Simulation summary

compound, symmetry, system, functional, remark, result
CuInSTe, R3m, "(11-20) surface, 4.2 Å film", GGA-PBEsol, -, theoretical band gap 1.13 eV
cubic BaO6PbSnSr, "F-43m, cubic", -, MACE-MPA-0 (machine-learned potential), doubtful: the cell and its end members may not have kept one structure, energy of mixing from Ba2SnPbO6 and Sr2SnPbO6 in the Fm-3m structure 2.719 meV/atom
Ruddlesden-Popper Ba2O4Sn (001), "I4/mmm, tetragonal", 19.9 Å thick film, MACE-MPA-0 (machine-learned potential), -, surface energy 0.52 J/m2
Cd, -, "(111)-oriented slab, about 13 Å thick, with antimony in place of the outermost cadmium", rSCAN, doubtful, work function 4.45 eV